A carbon dopant on a nitrogen site (C_N) in β-N4Si3 (N sublattice position coordinated by 3 Si atoms, mean separation 1.74 Å, total spin magnetization 1 μB (charge state 0), 0 μB (charge state -1), metastable state of the 0 defect) was studied in DD-r²SCAN, where its mass-weighted displacement ΔQ between charge states 0 and -1 equals 0.91 amu^½ Å and its max. atomic displacement, 0/-1 equals 0.08 Å.

The complex formed by a silicon vacancy defect and a fluorine dopant on a carbon site (v_Si–F_C) in 4H-CSi (at the h site of Si and the k site of C, spin moment 1 μB in charge state +2 and 2 μB in charge state +1) was studied in r2SCAN meta-GGA (remark: may be a broken-symmetry spin state), where its mass-weighted displacement ΔQ between charge states +2 and +1 equals 0.68 amu^½ Å and its max. atomic displacement, +2/+1 equals 0.07 Å.

A palladium dopant on a hafnium site (Pd_Hf) in baddeleyite-type HfO2 (net spin moment: 1 μB for charge -3, 0 μB for charge -4) was studied in HSE06 hybrid DFT (remark: it has rearranged away from the named sites), where its mass-weighted displacement ΔQ between charge states -3 and -4 equals 12.95 amu^½ Å and its max. atomic displacement, -3/-4 equals 1.11 Å.

Within HSE06 hybrid DFT, the complex formed by an interstitial hydrogen atom and a germanium dopant on a gallium site (H_i–Ge_Ga) in wurtzite GaN (spin state with total moment 1 μB for defect charge +1 and 0 μB for defect charge 0, metastable form of the defect at charge 0) (remark: one charge is never the lowest (negative U); the pair isn't bound at some charges) is found to have a mass-weighted displacement ΔQ between charge states +1 and 0 of 2.26 amu^½ Å and a max. atomic displacement, +1/0 of 0.21 Å.

Within HISS, a fluorine dopant on an oxygen site (F_O) in α-quartz O2Si (spin state with total moment 1 μB for defect charge 0 and 0 μB for defect charge -1, metastable form of the defect at charge 0) (remark: one charge is never the lowest (negative U); it has rearranged away from the named sites) is found to have a mass-weighted displacement ΔQ between charge states 0 and -1 of 8.47 amu^½ Å and a max. atomic displacement, 0/-1 of 0.94 Å.

Re on Si's site in diamond cubic Si in Fd-3m (net spin 1 μB at charge 0 and 0 μB at charge -1) was studied in r2SCAN meta-GGA, where its mass-weighted displacement ΔQ between charge states 0 and -1 equals 0.54 amu^½ Å and its max. atomic displacement, 0/-1 equals 0.03 Å.

A cadmium dopant on an aluminum site (Cd_Al) in wurtzite AlN in P63mc, No. 186 (net spin moment: 2 μB for charge +1, 1 μB for charge 0) was studied in r2SCAN meta-GGA, where its mass-weighted displacement ΔQ between charge states +1 and 0 equals 0.87 amu^½ Å and its max. atomic displacement, +1/0 equals 0.06 Å.

Within HSE06 hybrid DFT, a vacancy of O in bixbyite In2O3 in Ia-3 (net spin 0 μB at charge +2 and 1 μB at charge +1) is found to have a mass-weighted displacement ΔQ between charge states +2 and +1 of 2.04 amu^½ Å and a max. atomic displacement, +2/+1 of 0.10 Å.